Computed values

Rb2Sr2C3O9 (I213, cubic) was studied in r2SCAN, where its rms displacement along one axis at 0 K (Rb) equals 0.052 Å, its rms displacement along one axis at 0 K (Sr) equals 0.043 Å, its rms displacement along one axis at 0 K (C) equals 0.055 Å and its rms displacement along one axis at 0 K (O) equals 0.071 Å.